bare, unpassivated NiSi(010) (space group No. 62, Pnma setting, b shortest), Mg atom (bonded to 5 C, and to 2 Ni and Si of the surface) of adsorbed MgCp2 (with a ligand detached from its metal), at a coverage of 0.89/nm² by PBEsol ΔSCF on r2SCAN+rVV10 geometries (remark: not checked against measurements; the thin slab distorts; the surface is metastable, as it has a lower form; partly dissociated, with a bond stretched by over 18%; at best metastable, as a reacted form is lower) → core-level Mg 2p3/2 binding-energy shift (relative to Mg bonded to 10 C in gaseous MgCp2, after adding the adsorbate-free surface's work function) -1.46 eV